Relaxed structures from a DFT study of F on O's site next to Ga on Sn's site in SnO2 (P42/mnm)

They can include metastable forms and reference structures, such as a clean host or a free molecule. Learned potentials proposed many of the starting structures, and made any amorphous part.

A periodic cell (FGaO79Sn39, charge +1, net moment 1 μB), relaxed in HSE06:
120
Lattice="9.5091 -4.7546 -6.3757 -4.7546 -9.5091 6.3757 -9.5091 4.7546 -6.3757" pbc="T T T"
F 0.944 -0.941 -11.123
O 1.452 -3.295 -9.586
O -1.411 -1.453 -9.574
O -3.283 1.451 -9.562
O -3.841 -5.681 -7.972
O -0.909 -3.849 -7.971
O 3.833 -3.825 -7.98
Sn -2.355 -2.402 -7.976
Sn 2.363 -2.374 -7.972
O -3.791 -0.94 -7.985
O 0.907 -0.909 -7.996
O -5.629 0.876 -7.961
O -3.37 -8.143 -6.389
O -1.48 -6.235 -6.374
O 3.304 -6.2 -6.375
Sn -4.755 -4.751 -6.377
Sn 0 -4.778 -6.375
Sn 4.749 -4.734 -6.375
O -3.286 -3.309 -6.376
O 1.443 -3.294 -6.373
O 6.212 -3.285 -6.376
O -6.188 -1.467 -6.375
O -1.441 -1.47 -6.377
Sn -4.69 -0.055 -6.375
Sn 0.007 -0.01 -6.377
O -8.047 1.464 -6.366
O -3.308 1.466 -6.377
O -5.665 -8.599 -4.796
O -0.948 -8.593 -4.788
O 3.852 -8.573 -4.787
Sn -2.423 -7.166 -4.802
Sn -7.137 -7.118 -4.78
Sn 2.387 -7.13 -4.782
Sn 7.183 -7.099 -4.806
O -3.843 -5.688 -4.784
O 0.928 -5.678 -4.777
O 5.708 -5.662 -4.801
O -5.663 -3.83 -4.777
O -0.909 -3.849 -4.78
O 3.832 -3.824 -4.766
Sn -7.123 -2.383 -4.781
Sn -2.353 -2.402 -4.778
Sn 2.359 -2.373 -4.772
O -8.578 -0.925 -4.783
O -3.787 -0.939 -4.765
O 0.904 -0.908 -4.76
O -5.63 0.871 -4.791
Sn -7.05 2.29 -4.779
O -1.476 -10.963 -3.209
Sn -0.013 -9.492 -3.191
Sn 4.769 -9.493 -3.194
Sn -4.823 -9.441 -3.153
O -3.316 -8.083 -3.195
O 1.455 -8.05 -3.191
O 6.242 -8.043 -3.211
O -6.204 -6.208 -3.186
O -1.474 -6.232 -3.202
O 3.313 -6.213 -3.188
Sn -0.01 -4.779 -3.183
Sn 4.785 -4.777 -3.202
Sn -9.518 -4.742 -3.185
Sn -4.74 -4.745 -3.185
O -8.051 -3.298 -3.184
O -3.269 -3.293 -3.171
O 1.44 -3.285 -3.156
O -10.981 -1.474 -3.178
O -6.196 -1.458 -3.187
O -1.406 -1.461 -3.173
Sn -9.514 -0.021 -3.191
Sn -4.725 -0.02 -3.174
O -3.297 1.463 -3.197
Sn 2.359 -11.857 -1.603
O 0.898 -10.424 -1.599
O -5.698 -8.564 -1.56
O -0.936 -8.591 -1.595
O 3.845 -8.582 -1.599
Sn -7.146 -7.104 -1.588
Sn -2.381 -7.134 -1.596
Sn 2.385 -7.137 -1.594
O -8.615 -5.675 -1.592
O -3.831 -5.679 -1.592
O 0.933 -5.676 -1.59
O -10.457 -3.841 -1.589
O -5.657 -3.822 -1.592
O -0.905 -3.832 -1.588
Sn 2.455 -2.464 -1.581
Sn -11.924 -2.398 -1.577
Sn -7.121 -2.376 -1.593
Sn -2.34 -2.352 -1.574
O -8.583 -0.926 -1.596
O -3.807 -0.91 -1.577
O 0.903 -0.903 -1.51
Ga 4.538 -14.045 -0.034
O -1.478 -10.958 0.004
O 3.294 -10.959 0
Sn -0.011 -9.506 0.003
O -3.301 -8.058 0
O 1.458 -8.058 0.001
O -10.986 -6.214 0.009
O -6.226 -6.175 -0.002
O -1.455 -6.217 0
Sn -0.002 -4.767 0.002
Sn -9.518 -4.737 0
Sn -4.738 -4.741 0
O -8.053 -3.294 0
O -3.26 -3.281 0.002
O -1.344 -1.397 -0.014
O 0.903 -10.433 1.602
O -5.7 -8.562 1.557
O -0.933 -8.59 1.598
Sn -7.148 -7.1 1.585
Sn -2.38 -7.134 1.595
O -8.614 -5.668 1.592
O -3.833 -5.682 1.592
O -0.904 -3.831 1.591
O -1.489 -10.953 3.219
Sn -4.827 -9.437 3.15
O -3.307 -8.088 3.199
O -6.214 -6.191 3.179
O -5.701 -8.563 4.765

A periodic cell (FGaO79Sn39), relaxed in HSE06:
120
Lattice="9.5091 -4.7546 -6.3757 -4.7546 -9.5091 6.3757 -9.5091 4.7546 -6.3757" pbc="T T T"
F 0.952 -0.95 -11.126
O 1.445 -3.291 -9.583
O -1.423 -1.445 -9.571
O -3.275 1.448 -9.565
O -3.835 -5.676 -7.972
O -0.918 -3.833 -7.972
O 3.828 -3.831 -7.981
Sn -2.37 -2.38 -7.976
Sn 2.358 -2.371 -7.974
O -3.822 -0.918 -7.985
O 0.901 -0.902 -7.996
O -5.686 0.943 -7.959
O -3.348 -8.107 -6.368
O -1.47 -6.229 -6.381
O 3.3 -6.204 -6.378
Sn -4.754 -4.753 -6.379
Sn -0.01 -4.77 -6.378
Sn 4.751 -4.74 -6.375
O -3.295 -3.3 -6.381
O 1.44 -3.295 -6.38
O 6.203 -3.285 -6.377
O -6.206 -1.455 -6.377
O -1.452 -1.46 -6.379
Sn -4.734 -0.013 -6.391
Sn 0.003 -0.004 -6.36
O -3.301 1.464 -6.374
O -8.054 1.46 -6.346
O -5.631 -8.63 -4.841
O -0.931 -8.59 -4.779
O 3.847 -8.572 -4.785
Sn -7.105 -7.151 -4.791
Sn -2.413 -7.159 -4.804
Sn 2.383 -7.128 -4.782
Sn 7.157 -7.089 -4.804
O -3.834 -5.673 -4.782
O 0.922 -5.677 -4.783
O 5.675 -5.655 -4.778
O -5.667 -3.828 -4.779
O -0.925 -3.846 -4.784
O 3.822 -3.822 -4.781
Sn -7.127 -2.381 -4.781
Sn -2.373 -2.389 -4.779
Sn 2.363 -2.378 -4.777
O -8.584 -0.924 -4.779
O -3.818 -0.933 -4.787
O 0.918 -0.923 -4.772
O -5.638 0.875 -4.777
Sn -7.051 2.29 -4.778
O -1.474 -10.963 -3.206
Sn 0.001 -9.506 -3.191
Sn 4.768 -9.496 -3.192
Sn -4.829 -9.433 -3.165
O -3.31 -8.081 -3.194
O 1.458 -8.052 -3.19
O 6.23 -8.035 -3.204
O -6.187 -6.226 -3.192
O -1.47 -6.229 -3.201
O 3.296 -6.2 -3.186
Sn -9.515 -4.757 -3.192
Sn -0.008 -4.768 -3.187
Sn -4.739 -4.744 -3.185
Sn 4.741 -4.733 -3.185
O -8.053 -3.302 -3.187
O -3.284 -3.29 -3.167
O 1.439 -3.294 -3.177
O -10.973 -1.472 -3.173
O -6.201 -1.461 -3.186
O -1.449 -1.456 -3.195
Sn -9.526 -0.014 -3.189
Sn -4.722 -0.026 -3.176
Sn 0.002 -0.003 -3.157
O -3.304 1.463 -3.194
Sn 2.38 -11.88 -1.601
O 0.914 -10.434 -1.6
O -5.697 -8.563 -1.559
O -0.924 -8.596 -1.595
O 3.843 -8.576 -1.598
Sn -7.142 -7.105 -1.588
Sn -2.374 -7.138 -1.596
Sn 2.379 -7.131 -1.594
O -8.597 -5.671 -1.592
O -3.829 -5.682 -1.593
O 0.918 -5.681 -1.589
O -10.439 -3.846 -1.591
O -5.675 -3.835 -1.593
O -0.912 -3.838 -1.59
Sn -11.925 -2.418 -1.577
Sn -7.13 -2.378 -1.594
Sn -2.328 -2.345 -1.573
Sn 2.328 -2.334 -1.579
O -8.584 -0.919 -1.597
O -3.816 -0.916 -1.577
O 0.883 -0.884 -1.535
Ga 4.643 -14.151 -0.112
O -1.471 -10.963 -0.004
O 3.293 -10.952 -0.001
Sn 0.004 -9.521 0.003
O -3.297 -8.057 -0.001
O 1.46 -8.06 0
O -10.976 -6.213 0.031
O -6.211 -6.191 0.003
O -1.453 -6.215 0
Sn -0.003 -4.757 0.006
Sn -9.516 -4.749 0.005
Sn -4.738 -4.742 -0.001
O -8.054 -3.296 0.002
O -3.28 -3.281 -0.003
O -1.394 -1.41 0.01
O 0.925 -10.444 1.6
O -5.672 -8.588 1.603
O -0.92 -8.591 1.59
Sn -7.121 -7.128 1.594
Sn -2.375 -7.132 1.597
O -8.594 -5.679 1.593
O -3.826 -5.671 1.591
O -0.924 -3.833 1.595
O -1.473 -10.958 3.196
O -3.302 -8.059 3.179
O -6.215 -6.186 3.181
O -5.696 -8.564 4.77

A periodic cell (FGaO79Sn39, charge +1, net moment 1 μB), relaxed in DD-r2SCAN (24.3% exact exchange):
120
Lattice="9.4416 -4.7208 -6.343 -4.7208 -9.4416 6.343 -9.4416 4.7208 -6.343" pbc="T T T"
F 0.931 -0.932 -11.071
O 1.432 -3.269 -9.539
O -1.404 -1.441 -9.526
O -3.266 1.44 -9.514
O 0.897 -0.903 -7.957
O -3.818 -5.641 -7.932
O -0.91 -3.819 -7.931
O 3.798 -3.794 -7.941
Sn -2.343 -2.384 -7.937
Sn 2.34 -2.356 -7.933
O -3.767 -0.933 -7.945
O -5.595 0.872 -7.921
O -3.354 -8.089 -6.356
O -1.473 -6.188 -6.342
O 3.277 -6.152 -6.344
Sn -4.727 -4.715 -6.345
Sn -0.005 -4.743 -6.343
Sn 4.709 -4.698 -6.344
O -3.27 -3.286 -6.345
O 1.425 -3.271 -6.342
O 6.16 -3.261 -6.345
O -6.148 -1.453 -6.344
O -1.434 -1.456 -6.345
Sn -4.662 -0.053 -6.343
Sn 0.002 -0.009 -6.347
O -8 1.456 -6.335
O -3.291 1.456 -6.345
O -5.633 -8.534 -4.771
O -0.948 -8.529 -4.764
O 3.817 -8.509 -4.764
Sn -7.091 -7.066 -4.757
Sn -2.412 -7.114 -4.78
Sn 2.365 -7.078 -4.759
Sn 7.127 -7.046 -4.783
O -3.82 -5.648 -4.761
O 0.918 -5.638 -4.754
O 5.664 -5.622 -4.779
O -5.631 -3.799 -4.754
O -0.91 -3.818 -4.757
Sn -7.078 -2.364 -4.757
Sn -2.341 -2.383 -4.754
O -8.521 -0.918 -4.76
O -5.598 0.871 -4.768
Sn -7.01 2.28 -4.758
O 3.797 -3.793 -4.743
Sn 2.337 -2.355 -4.749
O -3.764 -0.932 -4.741
O 0.894 -0.901 -4.736
O -1.472 -10.878 -3.196
Sn -0.019 -9.423 -3.176
Sn 4.73 -9.424 -3.179
O -3.298 -8.027 -3.18
O 1.437 -7.993 -3.176
O 6.19 -7.986 -3.196
O -6.164 -6.16 -3.171
O -1.467 -6.184 -3.187
O 3.287 -6.165 -3.173
Sn -9.457 -4.707 -3.17
Sn -4.711 -4.709 -3.17
Sn -0.015 -4.743 -3.168
Sn 4.747 -4.742 -3.187
O -8.002 -3.275 -3.169
O -3.253 -3.27 -3.155
O -10.906 -1.461 -3.162
O -6.156 -1.444 -3.172
O -1.399 -1.448 -3.157
Sn -9.453 -0.02 -3.176
Sn -4.698 -0.017 -3.16
O -3.28 1.452 -3.182
Sn -4.793 -9.374 -3.14
O 1.422 -3.262 -3.141
Sn 2.338 -11.772 -1.596
O 0.888 -10.351 -1.593
O -5.664 -8.5 -1.555
O -0.936 -8.526 -1.588
O 3.81 -8.518 -1.592
Sn -7.1 -7.052 -1.581
Sn -2.369 -7.081 -1.59
Sn 2.363 -7.084 -1.587
O -8.558 -5.636 -1.585
O -3.807 -5.639 -1.585
O 0.923 -5.635 -1.583
O -10.391 -3.812 -1.582
O -5.624 -3.791 -1.585
O -0.906 -3.8 -1.582
Sn -11.845 -2.38 -1.57
Sn -7.076 -2.357 -1.586
Sn 2.434 -2.446 -1.576
Sn -2.329 -2.333 -1.566
O -8.525 -0.919 -1.589
O -3.783 -0.902 -1.571
O 0.896 -0.9 -1.507
Ga 4.501 -13.944 -0.031
O -1.471 -10.877 0.002
O 3.267 -10.878 -0.001
Sn -0.016 -9.438 0.001
O -3.284 -8.002 -0.001
O 1.44 -8.001 -0.001
O -10.914 -6.165 0.007
O -1.448 -6.17 -0.001
O -6.185 -6.127 -0.004
Sn -9.457 -4.702 -0.001
Sn -4.709 -4.706 -0.001
Sn -0.007 -4.731 0.001
O -8.003 -3.271 -0.002
O -3.244 -3.258 0.001
O -1.335 -1.383 -0.014
O -5.668 -8.497 1.546
O 0.893 -10.359 1.592
O -0.934 -8.527 1.588
Sn -2.369 -7.082 1.586
Sn -7.103 -7.047 1.575
O -8.558 -5.629 1.583
O -3.809 -5.643 1.583
O -0.905 -3.801 1.581
Sn -4.8 -9.366 3.131
O -1.482 -10.872 3.201
O -3.291 -8.032 3.182
O -6.172 -6.145 3.161
O -5.665 -8.501 4.742

A periodic cell (FGaO79Sn39), relaxed in DD-r2SCAN (24.3% exact exchange):
120
Lattice="9.4416 -4.7208 -6.343 -4.7208 -9.4416 6.343 -9.4416 4.7208 -6.343" pbc="T T T"
F 0.942 -0.944 -11.072
O 1.428 -3.267 -9.535
O -1.412 -1.435 -9.522
O -3.256 1.436 -9.515
O 0.894 -0.898 -7.955
O -3.809 -5.639 -7.931
O -0.916 -3.805 -7.931
O 3.795 -3.801 -7.941
Sn -2.356 -2.363 -7.935
Sn 2.339 -2.355 -7.932
O -3.795 -0.913 -7.944
O -5.651 0.938 -7.918
Sn -4.703 -0.013 -6.358
O -3.329 -8.056 -6.334
O -1.46 -6.185 -6.349
O 3.277 -6.158 -6.345
Sn -4.722 -4.719 -6.346
Sn -0.012 -4.737 -6.345
Sn 4.715 -4.707 -6.342
O -3.275 -3.279 -6.348
O 1.426 -3.275 -6.347
O 6.155 -3.264 -6.344
O -6.162 -1.443 -6.344
O -1.442 -1.448 -6.347
Sn 0.001 -0.004 -6.327
O -8.002 1.448 -6.313
O -3.281 1.452 -6.341
O -5.595 -8.567 -4.816
O -0.927 -8.527 -4.754
O 3.816 -8.51 -4.76
Sn -7.056 -7.102 -4.766
Sn -2.398 -7.109 -4.779
Sn 2.365 -7.078 -4.758
Sn 7.105 -7.039 -4.779
O -3.807 -5.636 -4.758
O 0.915 -5.64 -4.759
O 5.635 -5.618 -4.753
O -5.63 -3.799 -4.754
O -0.923 -3.818 -4.759
O 3.792 -3.794 -4.757
Sn -7.079 -2.364 -4.756
Sn -2.358 -2.372 -4.754
Sn 2.344 -2.361 -4.752
O -8.523 -0.92 -4.754
O -3.791 -0.929 -4.763
O -5.603 0.872 -4.752
Sn -7.007 2.277 -4.754
O 0.911 -0.919 -4.747
O -1.467 -10.881 -3.19
Sn -4.795 -9.367 -3.15
Sn -0.002 -9.439 -3.174
Sn 4.733 -9.43 -3.175
O -3.288 -8.028 -3.178
O 1.444 -7.997 -3.174
O 6.182 -7.98 -3.187
O -6.143 -6.18 -3.176
O -1.46 -6.183 -3.185
O 3.272 -6.154 -3.17
Sn -9.449 -4.724 -3.175
Sn -4.707 -4.711 -3.168
Sn -0.01 -4.735 -3.171
Sn 4.706 -4.7 -3.168
O -8 -3.281 -3.17
O -3.264 -3.268 -3.15
O 1.426 -3.274 -3.16
O -10.896 -1.461 -3.155
O -6.157 -1.449 -3.169
O -1.439 -1.444 -3.179
Sn -9.46 -0.014 -3.173
Sn -4.691 -0.025 -3.16
O -3.284 1.45 -3.178
Sn 0 -0.003 -3.14
Sn 2.361 -11.796 -1.592
O 0.907 -10.363 -1.592
O -5.659 -8.501 -1.551
O -0.92 -8.534 -1.586
O 3.813 -8.514 -1.59
Sn -7.093 -7.055 -1.58
Sn -2.358 -7.088 -1.588
Sn 2.36 -7.081 -1.585
O -8.537 -5.634 -1.583
O -3.801 -5.645 -1.584
O 0.912 -5.643 -1.581
O -10.369 -3.817 -1.583
O -5.638 -3.807 -1.585
O -0.909 -3.809 -1.582
Sn -11.844 -2.403 -1.569
Sn -7.082 -2.361 -1.585
Sn -2.312 -2.327 -1.565
Sn 2.311 -2.319 -1.571
O -8.523 -0.914 -1.589
O -3.789 -0.91 -1.569
O 0.878 -0.881 -1.527
Ga 4.611 -14.054 -0.11
O -1.46 -10.884 -0.004
O 3.269 -10.872 -0.001
Sn 0.003 -9.455 0.003
O -3.277 -8.002 -0.001
O 1.447 -8.006 0
O -10.9 -6.166 0.031
O -1.443 -6.17 0.001
O -6.166 -6.145 0.003
Sn -9.451 -4.715 0.005
Sn -4.706 -4.708 0
Sn -0.005 -4.723 0.006
O -8.001 -3.275 0.002
O -3.259 -3.259 -0.003
O -1.381 -1.398 0.011
O 0.919 -10.373 1.592
O -5.636 -8.525 1.595
O -0.916 -8.529 1.582
Sn -7.072 -7.078 1.587
Sn -2.36 -7.083 1.589
O -8.534 -5.641 1.585
O -3.799 -5.633 1.583
O -0.922 -3.804 1.587
O -1.462 -10.88 3.179
O -3.283 -8.004 3.162
O -6.17 -6.141 3.166
O -5.658 -8.503 4.748

A periodic cell (FGaO79Sn39, charge +1, net moment 1 μB), relaxed in HSEsol:
120
Lattice="9.4363 -4.7181 -6.3447 -4.7181 -9.4363 6.3447 -9.4363 4.7181 -6.3447" pbc="T T T"
F 0.928 -0.929 -11.079
O 1.43 -3.265 -9.541
O -1.404 -1.441 -9.529
O -3.262 1.439 -9.517
O 0.895 -0.901 -7.959
O -3.816 -5.637 -7.935
O -0.909 -3.817 -7.934
O 3.796 -3.792 -7.944
Sn -2.342 -2.381 -7.939
Sn 2.338 -2.354 -7.935
O -3.767 -0.93 -7.948
O -5.595 0.876 -7.924
O -3.348 -8.085 -6.36
O -1.472 -6.185 -6.344
O 3.274 -6.149 -6.346
Sn -4.724 -4.713 -6.348
Sn -0.005 -4.74 -6.345
Sn 4.706 -4.695 -6.346
O -3.267 -3.283 -6.347
O 1.425 -3.268 -6.344
O 6.157 -3.258 -6.347
O -6.146 -1.453 -6.346
O -1.435 -1.456 -6.347
Sn -4.662 -0.051 -6.346
Sn 0.002 -0.009 -6.347
O -7.996 1.457 -6.335
O -3.289 1.456 -6.347
O -5.626 -8.533 -4.778
O -0.945 -8.524 -4.766
O 3.816 -8.505 -4.765
Sn -7.085 -7.065 -4.759
Sn -2.409 -7.11 -4.781
Sn 2.364 -7.074 -4.761
Sn 7.122 -7.043 -4.784
O -3.818 -5.645 -4.763
O 0.917 -5.632 -4.755
O 5.66 -5.616 -4.78
O -5.626 -3.798 -4.756
O -0.909 -3.817 -4.758
Sn -7.074 -2.363 -4.759
Sn -2.341 -2.382 -4.757
Sn 2.335 -2.353 -4.75
O -8.516 -0.916 -4.761
O -5.595 0.869 -4.769
Sn -7.006 2.279 -4.758
O 3.795 -3.792 -4.744
O -3.763 -0.93 -4.743
O 0.892 -0.901 -4.737
O -1.473 -10.872 -3.196
Sn -0.018 -9.418 -3.177
Sn 4.728 -9.419 -3.18
O -3.294 -8.022 -3.181
O 1.438 -7.988 -3.177
O 6.188 -7.98 -3.197
O -6.159 -6.16 -3.172
O -1.467 -6.182 -3.189
O 3.283 -6.162 -3.174
Sn -9.451 -4.704 -3.171
Sn -4.709 -4.707 -3.171
Sn -0.016 -4.74 -3.169
Sn 4.742 -4.737 -3.187
O -7.995 -3.273 -3.17
O -3.251 -3.267 -3.157
O -10.9 -1.461 -3.164
O -1.399 -1.45 -3.159
O -6.153 -1.444 -3.173
Sn -9.448 -0.019 -3.177
Sn -4.695 -0.017 -3.161
O -3.277 1.452 -3.182
Sn -4.792 -9.367 -3.141
O 1.419 -3.256 -3.142
Sn 2.337 -11.766 -1.596
O 0.887 -10.345 -1.593
O -5.66 -8.496 -1.554
O -0.934 -8.523 -1.588
O 3.81 -8.514 -1.593
Sn -2.368 -7.078 -1.59
Sn 2.361 -7.08 -1.588
Sn -7.096 -7.048 -1.581
O -8.554 -5.632 -1.586
O -3.806 -5.636 -1.586
O 0.922 -5.631 -1.584
O -10.381 -3.808 -1.582
O -5.62 -3.79 -1.586
O -0.907 -3.802 -1.582
Sn -11.836 -2.379 -1.571
Sn -7.071 -2.356 -1.587
Sn 2.424 -2.436 -1.574
Sn -2.329 -2.333 -1.568
O -8.521 -0.918 -1.59
O -3.782 -0.901 -1.57
O 0.888 -0.893 -1.496
Ga 4.507 -13.944 -0.036
O -1.472 -10.871 0.002
O 3.264 -10.872 -0.002
Sn -0.014 -9.433 0.002
O -3.281 -7.997 -0.001
O 1.441 -7.996 -0.001
O -10.91 -6.16 0.008
O -1.448 -6.168 -0.002
O -6.182 -6.125 -0.003
Sn -9.45 -4.699 -0.001
Sn -4.707 -4.704 -0.002
Sn -0.008 -4.729 0
O -7.996 -3.268 -0.002
O -3.242 -3.255 0.001
O -1.334 -1.386 -0.016
O 0.891 -10.354 1.593
O -5.661 -8.495 1.55
O -0.931 -8.522 1.588
Sn -2.367 -7.079 1.586
Sn -7.097 -7.045 1.576
O -8.553 -5.626 1.583
O -3.808 -5.639 1.583
O -0.905 -3.8 1.582
Sn -4.793 -9.366 3.138
O -1.486 -10.863 3.202
O -3.285 -8.027 3.182
O -6.17 -6.142 3.162
O -5.661 -8.497 4.744

A periodic cell (FGaO79Sn39), relaxed in HSEsol:
120
Lattice="9.4363 -4.7181 -6.3447 -4.7181 -9.4363 6.3447 -9.4363 4.7181 -6.3447" pbc="T T T"
F 0.939 -0.941 -11.079
O 1.427 -3.264 -9.537
O -1.412 -1.435 -9.524
O -3.252 1.435 -9.518
O 0.892 -0.896 -7.958
O -3.807 -5.634 -7.933
O -0.914 -3.803 -7.933
O 3.794 -3.8 -7.943
Sn -2.354 -2.362 -7.937
Sn 2.337 -2.353 -7.935
O -3.794 -0.911 -7.946
O -5.646 0.937 -7.92
O -1.46 -6.182 -6.351
O -3.273 -3.276 -6.35
Sn -4.7 -0.012 -6.36
O -3.326 -8.051 -6.336
O 3.274 -6.156 -6.347
Sn -4.719 -4.717 -6.347
Sn -0.012 -4.734 -6.347
Sn 4.712 -4.703 -6.344
O 1.425 -3.271 -6.349
O 6.152 -3.26 -6.346
O -6.16 -1.443 -6.346
O -1.442 -1.448 -6.348
Sn 0.001 -0.004 -6.329
O -7.996 1.448 -6.315
O -3.278 1.452 -6.343
O -5.591 -8.564 -4.819
O -0.925 -8.523 -4.756
O 3.816 -8.506 -4.762
Sn -7.051 -7.098 -4.767
Sn -2.397 -7.105 -4.781
Sn 2.364 -7.074 -4.759
Sn 7.101 -7.035 -4.78
O -3.806 -5.631 -4.759
O 0.914 -5.635 -4.76
O 5.631 -5.613 -4.755
O -5.625 -3.797 -4.755
O -0.921 -3.817 -4.76
O 3.79 -3.793 -4.758
Sn -7.075 -2.363 -4.758
Sn -2.357 -2.371 -4.755
Sn 2.342 -2.36 -4.753
O -8.519 -0.918 -4.755
O -3.79 -0.927 -4.764
O -5.599 0.87 -4.753
Sn -7.003 2.276 -4.755
O 0.909 -0.918 -4.748
O -1.467 -10.875 -3.191
Sn -4.794 -9.361 -3.151
Sn -0.001 -9.434 -3.175
Sn 4.731 -9.424 -3.176
O -3.285 -8.022 -3.178
O 1.445 -7.992 -3.174
O 6.179 -7.974 -3.189
O -6.139 -6.179 -3.177
O -1.46 -6.181 -3.186
O 3.269 -6.151 -3.17
Sn -9.444 -4.721 -3.176
Sn -4.704 -4.708 -3.169
Sn -0.01 -4.733 -3.172
Sn 4.703 -4.696 -3.169
O -7.994 -3.278 -3.171
O -3.261 -3.265 -3.15
O 1.425 -3.271 -3.161
O -10.891 -1.462 -3.156
O -6.154 -1.449 -3.17
O -1.439 -1.444 -3.18
Sn -9.456 -0.014 -3.174
Sn -4.688 -0.026 -3.16
O -3.281 1.45 -3.178
Sn 0 -0.003 -3.141
Sn 2.361 -11.79 -1.593
O 0.905 -10.357 -1.592
O -5.656 -8.497 -1.551
O -0.919 -8.53 -1.586
O 3.812 -8.509 -1.591
Sn -7.089 -7.05 -1.58
Sn -2.357 -7.084 -1.588
Sn 2.358 -7.077 -1.586
O -8.533 -5.629 -1.584
O -3.8 -5.641 -1.585
O 0.91 -5.64 -1.581
O -10.362 -3.817 -1.583
O -5.634 -3.806 -1.585
O -0.908 -3.808 -1.582
Sn -11.838 -2.403 -1.569
Sn -7.078 -2.36 -1.586
Sn -2.31 -2.325 -1.565
Sn 2.309 -2.317 -1.571
O -8.519 -0.912 -1.59
O -3.787 -0.909 -1.569
O 0.875 -0.879 -1.526
Ga 4.609 -14.046 -0.108
O -1.461 -10.879 -0.004
O 3.266 -10.866 -0.001
Sn 0.003 -9.45 0.003
O -3.274 -7.997 -0.001
O 1.447 -8.001 0
O -10.894 -6.164 0.031
O -1.443 -6.168 0
O -6.164 -6.142 0.004
Sn -9.445 -4.713 0.005
Sn -4.703 -4.706 0
Sn -0.005 -4.721 0.006
O -7.995 -3.272 0.002
O -3.256 -3.256 -0.003
O -1.38 -1.398 0.011
O 0.918 -10.367 1.593
O -5.631 -8.521 1.596
O -0.915 -8.525 1.582
Sn -7.068 -7.074 1.587
Sn -2.359 -7.078 1.59
O -8.53 -5.638 1.585
O -3.797 -5.629 1.584
O -0.921 -3.803 1.588
O -1.463 -10.874 3.18
O -3.28 -7.999 3.163
O -6.168 -6.138 3.167
O -5.654 -8.5 4.75
